First-principles data

optB88-vdW predicts that NbPtAl2 (space group P4/mmm) has an atomic volume of 16.0 A^3/atom.
r2SCAN+D3(BJ) predicts that Zr2SnS2Se4 (space group P3m1) (remark: without LO-TO splitting) has a highest phonon wavenumber at q = 0 (without LO–TO splitting) of 327 cm⁻¹.
r²SCAN gives BaSiP2O8 (space group C2/m) (-3% uniaxial strain along [010]) (remark: without LO-TO splitting) a highest phonon wavenumber at q = 0 (without LO–TO splitting) of 1229 cm⁻¹.
r²SCAN gives Y3Au2Zn (space group P4/mmm) a lattice parameter a of 3.589 Å, a c-axis lattice parameter of 10.67 Å, a density of 8.772 g/cc, a mean distance to the closest neighbouring atom of 3.085 Å and an average bond length from Y to its 8 closest atoms of 3.099 Å.